Computed values

SnP$_{2}$S$_{6}$ in R3
functional: r2SCAN+rVV10
minimum P–S interatomic distance: 2.03 Å
minimum Sn–S interatomic distance: 2.59 Å

PbZr$_{3}$O$_{4}$F$_{6}$ in Fm$\bar{3}$m
functional: r2SCAN meta-GGA
minimum Zr–O interatomic distance: 2.14 Å
minimum Zr–F interatomic distance: 2.18 Å
minimum Pb–O interatomic distance: 2.54 Å

K$_{2}$P$_{2}$O$_{5}$F$_{2}$ in C2/c
functional: r2SCAN meta-GGA
minimum P–O interatomic distance: 1.48 Å
minimum P–F interatomic distance: 1.58 Å
minimum K–O interatomic distance: 2.71 Å

Cs$_{2}$U$_{2}$O$_{7}$ (cesium diuranate) in C2/m
functional: r2SCAN meta-GGA
minimum U–O interatomic distance: 1.85 Å
minimum Cs–O interatomic distance: 2.95 Å

Na2Si2S5 in Cmcm
functional: r2SCAN meta-GGA
minimum Si–S interatomic distance: 2.05 Å
minimum Na–S interatomic distance: 2.85 Å

CaZrO$_{3}$ (calcium zirconate) in R$\bar{3}$
functional: r2SCAN meta-GGA
minimum Zr–O interatomic distance: 2.05 Å
minimum Ca–O interatomic distance: 2.32 Å

Ga$_{2}$Al$_{2}$As$_{2}$O$_{9}$ in Pbam
functional: r2SCAN meta-GGA
minimum Ga–O interatomic distance: 1.77 Å
minimum As–O interatomic distance: 1.82 Å
minimum Al–O interatomic distance: 1.84 Å

3R-WSe2 in R3m
functional: r2SCAN+rVV10
minimum W–Se interatomic distance: 2.53 Å